DFT results

RPBE on r2SCAN geometries gives substitutional vanadium on the Al site in Ni2Al3 (P-3m1) (most stable of the symmetry-inequivalent sites) a local magnetic moment on V of 0.65 μB.
PBEsol on HSE06 geometries predicts that Ni on Zr's site in monoclinic ZrO2 (P21/c) (charge +2, spin 1, about C1 symmetry, nucleus: Zr with 7 O at 2.03 to 2.38 Å, 2.38 Å from the atom with the most spin) (remark: hardly checked against measurements for such a metal; a lower, rearranged state exists; the isotropic part is numerically unsure by about 3 MHz; the isotropic part lacks core polarization) has an isotropic component of the ⁹¹Zr hyperfine tensor of 6.21 MHz.
r²SCAN predicts that an O atom (bonded to 2 In and 2 Zn; 3.20 Å from the defect) at an O vacancy (charge +2; the missing O was bonded to 1 Ga and 3 Zn; nearest metals Zn at 1.7 Å, Ga at 2.3 Å, Ga at 2.6 Å, Zn at 2.8 Å and Zn at 2.8 Å) in amorphous indium gallium zinc oxide with an atomic ratio of In:Ga:Zn = 1:3:6 (remark: not checked against measurements; a learned potential made the glass; includes a lasting rearrangement of the glass; without the cell's charged background, about 0.2 eV higher per unit of positive charge; with the core hole its sign may differ) has an initial-state O 1s core-level shift (CLS) from the mean O binding energy in the defect-free film of 0.01 eV and an O 1s BE shift (initial state only, same atom, defective minus pristine) of -0.20 eV.
HSE gives substitutional Zn on the Ga site adjacent to substitutional Zn on the Ga site in cubic GaP (charge -1, spin 1/2, about C2v symmetry, nucleus: Ga with 4 P at 2.34 to 2.37 Å, 4.5 Å from the atom with the most spin, mean of 4 alike) (remark: probably depends on the cell's size; the isotropic part lacks core polarization) a ⁶⁹Ga principal hyperfine coupling constant (smallest in magnitude) of -18.4 MHz, a ⁶⁹Ga A-tensor eigenvalue of intermediate magnitude of -19.3 MHz and a principal value of A(⁶⁹Ga) with the greatest magnitude of -20.4 MHz.
HSE gives F on O's site next to Sc on Hf's site in HfZrO4 (Pc) (polar orthorhombic phase, Hf and Zr in alternate (001) planes, charge +1, spin 1/2, on the O site with 2 Hf and 1 Zr at a mean 2.11 Å, about C1 symmetry, nucleus: Hf with 7 O at 2.02 to 2.26 Å, 3.18 Å from the atom with the most spin) (remark: a lower, rearranged state exists) a net unpaired spin inside the atomic Voronoi polyhedron of -0.004 electrons and a d-orbital spin population in the atom's PAW sphere of -0.004 electrons.
HSE06-D3(BJ)//r2SCAN+rVV10 with a ωB97M-V cluster correction gives the etch step (*O)3Si(OCH3) + HF(g) + NH3(g) → (*O)3SiF + CH3OH(g) + NH3(g) (HF replacing OCH3, with NH3 as the proton's relay) on α-cristobalite SiO2(101) with 4.9 OCH3 per nm² (supercell cross-section 1.63 nm²) (remark: r2SCAN+rVV10 missed its lab check on barriers; the saddle covers only part of the step) an activation barrier relative to the adsorbed reactants of 0.52 eV, a TS energy relative to isolated reactants of -0.46 eV, an Ea,rev (from adsorbed products) of 0.51 eV and a largest forward energy span between any two states of the reaction profile, including desorption of 0.75 eV.
HSE predicts that Pd on Ti's site in rutile TiO2 (P42/mnm) (charge -1, spin 1/2, about D2h symmetry, nucleus: Pd with 6 O at 2.02 to 2.11 Å, part of the defect and with the most spin) (remark: transition-metal guests' couplings missed their lab check; the orbital term is left out, and may be large) has an axial term (A∥ − a)/2 of the hyperfine interaction with the palladium-105 nucleus of -37.6 MHz.
LAK on r2SCAN geometries gives an O atom (bonded to 1 In and 2 Zn; 2.95 Å from the defect) at an O vacancy with one H 2.7 Å away (charge -1; as H on metal; the missing O was bonded to 2 In and 1 Ga; the metals nearest to the vacant site are In at 1.5 Å, Ga at 1.7 Å, In at 2.9 Å, Zn at 3.2 Å and In at 3.3 Å) in amorphous indium gallium zinc oxide with an atomic ratio of In:Ga:Zn = 3:1:1 (remark: such values missed their lab check; a learned potential made the glass; metals trap two of the electrons, and in HSE06 such forms are almost never as stable as charge +1; includes a lasting rearrangement of the glass) a C_Q(¹⁷O) of 5.16 MHz.
r²SCAN gives interstitial H in amorphous In-W-Zn oxide (In:W:Zn = 3:1:2) (charge -1, as a hydroxyl whose O is bonded to Zn at 1.97 Å, Zn at 1.97 Å, Zn at 2.43 Å, with the next O 2.07 Å from H) (remark: a learned potential made the glass; this method's wavenumbers just missed their lab check) an O-H stretching frequency in the harmonic approximation of 3622 cm⁻¹, an O-H bond length of 0.970 Å and a Bader atomic charge of H of 0.57 e.
r2SCAN+rVV10 predicts that PH3 on chlorine-treated α-Al2O3(0001) with 5.1/nm² terminal Cl and 5.1/nm² bridging OH (associative (non-dissociative) adsorption at 0.73 nm⁻²) (remark: not checked against measurements) has a ΔE_ads (negative means binding) of -0.43 eV.
r2SCAN ΔSCF on HSE06 geometries gives an O atom (bonded to 2 Si at 1.71 to 1.76 Å and 1 Zr at 2.17 Å; 1.5 Å from the defect's centre; 0.7 Å into the amorphous SiO2 from the interface) at an O vacancy (charge +2; 0.3 Å into the amorphous ZrO2 from the interface) in a stack of amorphous SiO2 capped with amorphous ZrO2 (remark: atoms' shifts narrowly missed their lab check; one small model of the interface; includes a wider rearrangement of the stack; atoms move off their sites) an O 1s BE shift vs. the same atom without the defect of 3.34 eV.
LC-ωPBE-D3(BJ)/SMD//B3LYP-D4 predicts that the reaction H2O + Ga(OH)2(NHGaCl2(H2O))(H2O) → Ga(OH)2(NH2)(H2O) + GaCl2(OH)(H2O) in water (purely implicit solvation in pure water, undissociated molecules at 1 M) (remark: checked against only a few measurements) has a ΔG_rxn at 25 °C of 2.7 kJ/mol.
optB88-vdW//rev-vdW-DF2 predicts that the reaction SiH3CH3* → CH3* + SiH3* on Si-terminated C54-TiSi2(111) precovered with 8.8 Br per nm² (1.36 nm² cell) (remark: the same calculation in rev-vdW-DF2 missed its lab check on clean surfaces' barriers; the layer has a lower arrangement that the search missed; the surface itself rearranges; the search may have missed a lower arrangement of the layer; may include a further rebuilding of the surface; the layer is metastable; only an estimate, as no saddle converged) has a transition-state level on the energy profile, with the gas-phase reactant as zero of 2.03 eV.
rev-vdW-DF2 predicts that the surface reaction Ir(MeNC(Me)NMe)(CO)2(a) → Ir(CH3NC(CH3)NCH2)(CO)2(a) + H(a) on Ir(111) with a preadsorbed NH density of 5.6 nm⁻² (1.61 nm² cell, Me-amd: N,N'-dimethylacetamidinate) (remark: the layer has a lower arrangement that the search missed; the layer rearranges into a higher form than its reference, and a lower one may exist; the search may have missed a lower arrangement of the layer) has a C-H bond length in the transition state (breaking bond) of 1.78 Å, a magnitude of the TS imaginary frequency with the slab atoms held fixed of 212 cm⁻¹, a q_ads(TS), net Bader charge of -0.58 e and a ZPVE correction to the forward barrier height of -0.17 eV.
HSE06 ΔSCF on r2SCAN+rVV10 geometries predicts that a Cl atom (bonded to Hf, and to 2 Ga of the surface) of intact adsorbed HfCl4 on beta-Ga2O3 (010) (clean surface) (surface coverage 0.73 nm⁻²) (remark: not checked against measurements; the surface is metastable, as it has a lower form; at best metastable, as a reacted form is lower; a bond of the surface opens) has a Cl 2p3/2 BE shift (reference: Cl attached to Hf in HfCl4 vapor) of -0.38 eV.
r²SCAN predicts that substitutional B on the Si site adjacent to substitutional Mg on the Si site in 4H-SiC (P6_3mc) (4H structure, charge state -1, defect point group C1) (remark: the ground state's spin is unsure) has a minimum B-C bond distance at the defect site of 1.672 Å and a net integrated spin magnetization of 2 μB.
RPBE on rescaled r2SCAN geometries gives the V_Si–S complex in Ni2Si (Pnma) (remark: not checked against measurements; the small cell strains the interstitial, raising its energy) a log10 of the vacancy-to-host-atom ratio at which half of the sulfur is trapped at 100 °C of -54.0, a log10 of the vacancy-to-host-atom ratio at which half of the sulfur is trapped at 400 °C of -30.2 and a log10 of the vacancy-to-host-atom ratio at which half of the sulfur is trapped at 800 °C of -19.1.
PBE0-D3(BJ)/SMD//B3LYP-D4 gives HF-induced splitting of YF2(H2O)-OY(OH)2(H2O) (Y2O3 model cluster) at its Y–O bond with H3O⁺ as co-reactant under aqueous conditions (3 more waters included explicitly, 1 mol dm⁻³ etchant with its components already associated, metal first takes up the new ligand) (remark: this method missed its lab check; the metal has fewer neighbors than in many solids, so may react far more easily than its film; the metal may hold too few waters; ωB97M-V's barriers on metals are below measured ones; forms with a further bridge, which can be much lower, were left out) a Gibbs energy of activation at 25 °C taken as the largest increase from the reactants or any preceding minimum of 39.7 kJ/mol and a common logarithm of the transition-state theory (TST) rate per bond per second with 1 molar pre-associated etchant at 25 °C of 5.8.
HSE06 on r2SCAN geometries predicts that an O atom (neighbours Ga at 1.86 Å (which has 3 O), In at 2.06 Å (5 O), In at 2.21 Å (5 O); 2.45 Å from the defect) at an O vacancy holding one H (charge -1; as H on metal; the missing O was bonded to 2 In and 2 Ga; nearest metals Ga at 1.8 Å, In at 2.3 Å, In at 2.6 Å, Ga at 3.4 Å and Ga at 3.5 Å) in amorphous In-Ga-O with In:Ga = 3:1 (remark: such values missed their lab check; a learned potential made the glass; the structure isn't a minimum in HSE06; it may ionize in a larger cell; metals trap two of the electrons, and in HSE06 such forms are almost never as stable as charge +1; includes a lasting rearrangement of the glass) has a C_Q(¹⁷O) of 6.35 MHz and an asymmetry parameter η of the electric field gradient tensor of 0.25.
RPBE//rev-vdW-DF2 gives SiH3N(CH3)2 on the Si-terminated IrSi(011) surface (axes b < a < c) with a precoverage of 7.6 Cl per nm² (cell cross-section 1.57 nm^2) (remark: the same calculation in rev-vdW-DF2 missed its lab check on clean surfaces; it may split as it lands) a binding energy to the surface (negative if bound) of 0.17 eV.
PBE0-D3(BJ)//ωB97X-D3(BJ) predicts that electron-impact ion-pair formation from gas-phase SbCl2(NiPr2) yielding SbCl2⁻ and rearranged NiPr2⁺ (remark: not checked against measurements; a ground state's spin is unsure) has a thermochemical threshold at 0 K of 5.16 eV.
r2SCAN+rVV10 predicts that the reaction NH2(g) + H* → NH3(g) (abstraction by a radical) at a surface N adatom on InN(0001) 2×2 (N adatoms, H-covered) (periodic surface cell, 1.30 nm²) (remark: not checked against measurements; the surface has already gained unpaired spins) has an adsorption energy of the reactant before it reacts (negative values mean binding) of -1.40 eV.
PBEsol on r2SCAN geometries predicts that Ge on Ta's site in amorphous Cu50Ta50 (mean over sites) (remark: not checked against measurements; a learned potential made the glass; only 2 sites gave a value) has a substitutional energy with respect to bulk germanium and bulk tantalum of -0.40 eV.
r2SCAN molecular dynamics predicts that a knocked-on tellurium atom in Sb2Te3 (tetradymite structure, site with 6 Sb neighbours, 140 atoms, T = 0 K, r2SCAN+rVV10 lattice, knock-on along [-0.35 1 -0.65 0.03] at 36° to the closest bond direction, path passing 0.9 Å from the Te atom 4.2 Å ahead) (remark: not checked against measurements) has a stored energy E_stored of the relaxed displacement damage from a primary knock-on atom of 10.9 eV of 1.11 eV and a stored energy E_stored of the relaxed displacement damage from a primary knock-on atom of 11.9 eV of 1.10 eV.